DFT results

According to MACE-MPA-0 (machine-learned potential), a (001) slab of Al2Ir (Cmcm, orthorhombic) (slab thickness = 23.1 Å) has a surface formation energy of 1.41 J m⁻².
According to HSE06, the (010) surface of Y2Se3 (C2/c) (6.0 Å film) has a surface formation energy of 0.47 J m⁻².
According to r2SCAN, the (11-20) surface of Mg2InN (P63/mmc) (6.4 Å film) (remark: doubtful: the cells may differ in a second way, such as a distortion that only some of them made, so their differences needn't come from the stated change) has a surface formation energy of 1.15 J m⁻².
At the vdW-DF-cx level, a (100) slab of RuTi2 (I4/mmm, tetragonal) (slab thickness = 4.6 Å) (remark: doubtful: it includes the strain energy of another functional's geometry) shows a surface formation energy of 3.14 J m⁻².
According to SCAN+rVV10, a (010) slab of Au3Sb2 (Ibam, orthorhombic) (slab thickness = 22.7 Å) (remark: doubtful: it includes the strain energy of another functional's geometry) has a surface formation energy of 0.70 J m⁻².
According to r2SCAN+rVV10, a (10-11) slab of Ge6Ni6V (P6/mmm, hexagonal) (slab thickness = 11.3 Å) (remark: doubtful: it includes the strain energy of another functional's geometry) has a surface formation energy of 1.66 J m⁻².
At the HSE12s level, a (010) slab of AuPSr (Cmc21, orthorhombic) (slab thickness = 11.5 Å) (remark: doubtful: it includes the strain energy of another functional's geometry) shows a surface formation energy of 0.75 J m⁻².
According to HSE06, a (11-20) slab of H3LiMg (R-3, rhombohedral) (slab thickness = 5.0 Å) has a surface formation energy of 0.55 J m⁻².
At the r2SCAN+rVV10 level, a (101) slab of Bi2NiZr4 (I4/mcm, tetragonal) (slab thickness = 9.2 Å) (remark: doubtful: it includes the strain energy of another functional's geometry) shows a surface formation energy of 1.62 J m⁻².
At the r2SCAN level, a (001) slab of Al2NiSc (Cmcm, orthorhombic) (slab thickness = 6.6 Å) shows a surface formation energy of 2.08 J m⁻².
According to PBEsol, the (010) surface of MoAs2 (Cmc21) (11.7 Å film) has a surface formation energy of 1.20 J m⁻².
According to LDA, the (110) surface of Mg2Zr2Ti (I4/mmm) (6.4 Å film) (remark: doubtful: it includes the strain energy of another functional's geometry) has a surface formation energy of 1.55 J m⁻².
According to PBEsol, the (11-20) surface of ZnSnSbBi (R3m) (4.5 Å film) has a surface formation energy of 0.38 J m⁻².
According to PBEsol, a (001) slab of Fe4Pd2Pt3 (C2/m, monoclinic) (slab thickness = 15.3 Å) has a surface formation energy of 2.45 J m⁻².
At the r2SCAN+D3(BJ) level, the (10-10) surface of Mg3CuAl3Ge2 (P-62m) (5.8 Å film) shows a surface formation energy of 1.20 J m⁻².
According to vdW-DF3-opt1, a (11-20) slab of AgRu (R-3m, rhombohedral) (slab thickness = 9.5 Å) (remark: doubtful: it includes the strain energy of another functional's geometry) has a surface formation energy of 1.87 J m⁻².
At the r2SCAN level, the (110) surface of C54 TiSi2 (Fddd) (6.2 Å film) shows a surface formation energy of 2.04 J m⁻².
According to r2SCAN, the (001) surface of Ni4CuSe8 (F-43m) (14.8 Å film) has a surface formation energy of 0.33 J m⁻².
According to HSE12, a (110) slab of Hf2NiZr (P4/mmm, tetragonal) (slab thickness = 6.7 Å) (remark: doubtful: it includes the strain energy of another functional's geometry) has a surface formation energy of 1.72 J m⁻².
At the PBEsol level, the (110) surface of TiCoNiZn (F-43m) (6.1 Å film) shows a surface formation energy of 2.16 J m⁻².
According to PBEsol, a (0001) slab of CdSb2 (P-3m1, trigonal) (slab thickness = 16.4 Å) has a surface formation energy of 0.85 J m⁻².
According to PBEsol, a (110) slab of IrO4Ti (I41md, tetragonal) (slab thickness = 6.9 Å) has a surface formation energy of 1.55 J m⁻².
According to PET-MAD-S 1.6 (machine-learned potential), a (110) slab of RhSc2Zn (Fm-3m, cubic) (slab thickness = 4.6 Å) has a surface formation energy of 1.34 J m⁻².
According to r2SCAN, a (110) slab of NiPbTh (F-43m, cubic) (slab thickness = 13.9 Å) has a surface formation energy of 1.36 J m⁻².
According to HSE06, the (010) surface of PtPd5 (C2/m) (8.2 Å film) (remark: doubtful: it includes the strain energy of another functional's geometry) has a surface formation energy of 1.58 J m⁻².
At the MACE-MPA-0 (machine-learned potential) level, a (100) slab of Au4CrPd4 (I4/mmm, tetragonal) (slab thickness = 8.4 Å) (remark: not the ground state) shows a surface formation energy of 1.37 J m⁻².
According to HSE06, a (10-10) slab of HfMnSb2 (P-3m1, trigonal) (slab thickness = 10.3 Å) (remark: doubtful: it includes the strain energy of another functional's geometry) has a surface formation energy of 0.84 J m⁻².
At the PBEsol level, a (11-20) slab of Al2InPSb2 (P3m1, trigonal) (slab thickness = 4.3 Å) shows a surface formation energy of 0.43 J m⁻².
According to r2SCAN+SOC, the (100) surface of SrRhGe3 (I4mm) (8.8 Å film) (remark: doubtful: it includes the strain energy of another functional's geometry) has a surface formation energy of 0.92 J m⁻².
According to PET-OMat-S (machine-learned potential), a (11-20) slab of Cu2Ni3Ru (P3m1, trigonal) (slab thickness = 6.3 Å) has a surface formation energy of 2.15 J m⁻².
According to r2SCAN, the (11-20) surface of Au2CuSn3 (P6322) (3.7 Å film) has a surface formation energy of 0.56 J m⁻².
According to SG4, a (110) slab of BiInRh (F-43m, cubic) (slab thickness = 20.5 Å) (remark: doubtful: it includes the strain energy of another functional's geometry) has a surface formation energy of 0.87 J m⁻².